Simulation summary

crystal & space group & method & F$_{vib}$ including zero-point energy at 50 K [meV per atom] & F$_{vib}$ including zero-point energy at 100 K [meV per atom] & F$_{vib}$ including zero-point energy at 200 K [meV per atom] & F$_{vib}$ including zero-point energy at 298 K [meV per atom] & F$_{vib}$ including zero-point energy at 600 K [meV per atom] & F$_{vib}$ including zero-point energy at 1000 K [meV per atom] \\
\hline
Zn$_2$VO$_7$P & Cm, no. 8 & r²SCAN & 79 & 77 & 68 & 51 & -33 & -197 \\
Y$_2$MnO$_8$As & I$\bar{4}$m2, no. 119 & r²SCAN+U & 72 & 70 & 62 & 45 & -39 & -206 \\
IrGaCa$_2$O$_6$ & P2$_1$/c, no. 14 & r²SCAN & 62 & 61 & 52 & 36 & -51 & -223 \\
SrP$_2$O$_6$ & P2$_1$/c, no. 14 & r²SCAN & 93 & 91 & 82 & 67 & -12 & -167 \\
C$_4$H$_{10}$Hg$_2$O$_6$P$_2$ & P2$_1$/c, no. 14 & r²SCAN+rVV10 & 184 & 182 & 173 & 161 & 100 & -19 \\
InCu$_2$YO$_4$ & P$\bar{3}$m1, no. 164 & r²SCAN & 56 & 54 & 41 & 20 & -83 & -275 \\
AgTeO$_4$ & P2$_1$/c, no. 14 & r²SCAN & 66 & 64 & 55 & 39 & -48 & -219 \\
kyawthuite (BiSbO4) & C2/c & r²SCAN & 63 & 61 & 50 & 32 & -61 & -240 \\
BaP$_4$Te$_2$ & Pnma, no. 62 & r²SCAN+rVV10 & 38 & 33 & 12 & -18 & -153 & -389 \\
RhPtCa$_2$O$_6$ & C2/m, no. 12 & r²SCAN & 67 & 66 & 59 & 45 & -36 & -198 \\
BaSb$_2$B$_2$O$_7$ & R32, no. 155 & r²SCAN & 83 & 81 & 70 & 53 & -31 & -196 \\
Dy$_2$CuS$_2$O$_{14}$Te$_2$ & P$\bar{1}$, no. 2 & r²SCAN & 79 & 77 & 67 & 49 & -37 & -205 \\